Calculated properties

[PBE] Mg7CuO8 [#10]: mean distance from the Cu site to its 6 nearest neighbours = 2.166 Å
[PBEsol] CuZnW2O8 [#3]: mean distance from the Cu site to its 6 nearest neighbours = 2.066 Å
[PBE] cuprous chromite [#12]: mean distance from the Cu site to its 6 nearest neighbours = 2.591 Å
[PBEsol] CuVAsO6 [#9]: mean distance from the Cu site to its 6 nearest neighbours = 2.045 Å